Computed values

monoclinic CdBe4Te5 [No. 5], H_i
functional: r2SCAN+rVV10, against HSE06's band edges
defect's deepest level, from the nearer band edge: 0.75 eV
defect's donor level, below the conduction-band bottom: 1.91 eV
defect's acceptor level, above the valence-band top: 0.75 eV
formation energy of interstitial H⁺ at the valence-band top: 1.34 eV

monoclinic Zn3Ga4Ge3N10 [No. 4], Mg_Ga
functional: r2SCAN, against HSE06's band edges
defect's deepest level, from the nearer band edge: 0.42 eV
dopant acceptor level above the valence-band top: 0.42 eV